DFT results

We ran harmonic transition-state theory on RPBE//rev-vdW-DF2 on CNH* → NH* + C* on the Ni-terminated δ-Ni2Si(100) surface (b < a < c) and found that its log10 of the forward rate coefficient in s⁻¹ at 200 °C is -8.2, its log10 of the forward rate coefficient in s⁻¹ at 300 °C is -4.5, its log10 of the forward rate coefficient in s⁻¹ at 400 °C is -1.9 and its log10 kb (s⁻¹ per site, unit coverages) at 300 °C is 4.1.

When the unimolecular decomposition ZrCl(OH)3⁻ → OH + ZrCl(OH)2⁻ in vacuum is calculated with ωB97M-V//ωB97X-D3(BJ) (remark: not checked against measurements; the ion is at best metastable; a dipole-bound anion wouldn't show in this basis), the 0 K dissociation energy is 4.76 eV.

We ran HSE06-D3(BJ)//r²SCAN+rVV10 on HfCl4 adsorbed on a full inhibitor layer of acetic acid (bound by AcOH + OH* → C2H3O2* + H2O; 4.1 per nm²), less one molecule per cell, on a-MoO3 surface (4.1 OH nm⁻²) representing the native oxide of molybdenum (A = 1.46 nm² per cell) (remark: not checked against measurements; a better pose may have been missed; a structure isn't fully relaxed; one patch of a glass that a learned potential made; the reference layer relaxed to a lower form) and found that its E_ads of the molecule (negative = bound) is -1.19 eV.

We ran r²SCAN+rVV10 on MgCp2 adsorbed on fluorinated wurtzite ZnO(10-10), with 11.9 F per nm² (molecular adsorption, coverage 0.75 nm⁻²) (remark: not checked against measurements; partly dissociated, with a bond stretched by over 18%; the gap nearly closes, so it's sensitive to the cell and method; the surface is metastable, as it has a lower form; a bond of the surface opens) and found that its Ead (negative values indicate attraction to the surface) is -1.70 eV.

When a short-circuited SrRuO3/BaTiO3/SrRuO3 (001) capacitor with a tetragonal P4mm film and RuO2-terminated electrodes (17 cation planes thick, ending in BaO, cubic perovskite SrRuO3 strained to fit the film, abrupt single-domain model, with La in place of all the outermost cations at its top interface, polarized away from the top interface, reached by spontaneous reversal from the opposite polarity, at the interface that the polarization points away from) is calculated with r²SCAN+rVV10 (remark: not checked against measurements), the number of contacts per unit area between film La and electrode Ru atoms is 25.4 per nm², the length of the shortest contact between lanthanum in the film and ruthenium in the electrode is 3.39 angstrom, the average La–Ru contact length (La in the film, Ru in the electrode) is 3.39 angstrom, the number of contacts per unit area between film La and electrode Sr atoms is 6.4 per nm², the length of the shortest contact between lanthanum in the film and strontium in the electrode is 3.97 angstrom and the average La–Sr contact length (La in the film, Sr in the electrode) is 3.97 angstrom.

When a C atom (bonded to 3 H and C) of intact adsorbed butanal on bare TiN(100) (coverage 0.86 per nm²) is calculated with RPBE ΔSCF on r²SCAN+rVV10 geometries (remark: its lab check passed, but had no case like this; the hole is probably overscreened in this small cell; a charge-transfer final state, so the main line may lie higher), the EB(C 1s) (EF = 0, calibrated to one experimental line) is 285.96 eV.

When the gas-phase dissociative electron attachment e⁻ + HfCp(OH)2 → Hf(OH)2⁻ + Cp is calculated with B2GP-PLYP-D3(BJ)//ωB97X-D3(BJ) (remark: not checked against measurements), the thermodynamic threshold (T = 0 K) is 4.18 eV.

When the reaction SiH3Cl(g) → SiH3* + Cl* (dissociative adsorption; SiH3 goes to the C atom and Cl to the Si atom) at an atom of a step's edge and a top atom bonded to it (bare C and bare Si) on 4H-SiC(0001) with bilayer-height steps and H termination away from the reaction site (A = 2.62 nm² per surface cell) is calculated with ωB97M-V//r²SCAN+rVV10 (remark: not checked against measurements), the binding energy before reaction (negative if bound) is -0.85 eV and the reaction energy ΔE, separated reactants → product is -2.99 eV.

When monoclinic (P21/c) ZrO2 with Ca on 3.12% of the cation sites and compensating vacancies on 1.56% of the O sites (clamped to the polar phase's (111) plane at +2% biaxial strain, in its own lowest orientation, one quasi-random Zr31CaO63 cell) is calculated with r²SCAN+rVV10, the effective coordination number of calcium is 5.9, the average bond length lav of Ca is 2.283 angstrom, the effective coordination number of zirconium is 6.6, the average bond length lav of Zr is 2.138 angstrom, the effective coordination number of oxygen is 3.4 and the average bond length lav of O is 2.137 angstrom.

We ran optB88-vdW//rev-vdW-DF2 on the dissociation of adsorbed HCHO into adsorbed CH2 and O on Rh(111) (remark: not checked against measurements) and found that its reaction energy with each species adsorbed separately is -0.24 eV.

When the aqueous conversion of Ge(H3SiO4)(OH)3 and H2O into the Ge(H3SiO4)(OH)4⁻ anion and H⁺ (ligand, in any protonation state: silicate) is calculated with ωB97M-V/SMD//B3LYP-D4 with 12 explicit outer waters (remark: this method missed its lab check; the method's mean absolute error on like measurements is 1.6 log units), the −log₁₀ Ka (T = 25 °C) is 8.2 and the standard Gibbs free energy of reaction at 25 °C is 46.5 kJ/mol.

When a H–H defect pair (H_i–H_i) in polar orthorhombic HfO2 (Pca21, #29) (charge +1, spin 1/2, about C1 symmetry, nucleus: Hf with 7 O at 2.13 to 2.21 Å and 1 H at 2.45 Å, 2.59 Å from the atom with the most spin) is calculated with HSE06 (remark: hardly checked against measurements for such a metal; this charge is never the stable one; the electron may be partly the host's own; the orbital term is left out, and may be large; the isotropic part lacks core polarization), the A_iso(¹⁷⁷Hf) is -0.72 MHz and the ¹⁷⁷Hf dipolar HFC A_dip (A∥ = A_iso + 2A_dip) is 10.5 MHz.

We ran rev-vdW-DF2 on SiHI2 adsorbed on the Si-terminated NbSi2(10-12) surface pre-covered by 6.5 Br nm⁻² (in-plane cell area 1.53 nm²) (remark: the surface itself rearranges; the layer rearranges into a higher form than its reference, and a lower one may exist) and found that its net charge of the adsorbed species by Bader analysis is -0.11 e, its adsorbate-induced work function change is 0.10 eV and its highest adsorbate normal-mode frequency (harmonic approximation) is 2159 1/cm.

When the gas-phase dissociation SnCl3(OEt)⁻ → SnCl3⁻ + OEt is calculated with ωB97M-V//ωB97X-D3(BJ) (remark: not checked against measurements; a structure keeps a stray imaginary mode), the 0 K dissociation energy is 1.15 eV.

We ran r²SCAN+rVV10 on rutile TiO2 with 1 Al for Ti and 1 F for O in 8 formula units (lowest arrangement found, stress-free, space group Cm) (remark: not checked against measurements) and found that its O contribution to the valence band maximum is 0.96, its Ti weight at the conduction band minimum (CBM) is 0.93 and its O weight at the conduction band minimum (CBM) is 0.06.

We ran ωB97M-V//ωB97X-D3(BJ) on the gas-phase dissociation Ta(NEt2)2⁻ → Ta(NEt2)⁻ + NEt2 (remark: not checked against measurements; a ground state's spin is unsure) and found that its 0 K dissociation energy is 3.84 eV.